Task: estimate the DFT (LDA) result for Au2InGaTe4 (space group P1) (remark: doubtful: the gap is so narrow that the bands may be crossed or inverted).
Answer: computed band gap 0.11 eV

Task: estimate the HISS result for ilmenite-type ZnTiO3 (space group R-3) (+2.4% biaxial strain in the (0001) plane, other dimensions held).
Answer: computed band gap 5.45 eV
As measured, unstrained ZnTiO3 (R-3) has a band gap of 3.1 eV.

Task: estimate the DFT-HSE06 result for La3FeBi (space group R3m) (biaxial ε∥ = +1%, (0001) plane).
Answer: computed band gap 0.00 eV

Q: What does DFT (LDA) give for Cs2TeCl2Br4 (space group I4/mmm)?
A: The computed band gap is 1.73 eV.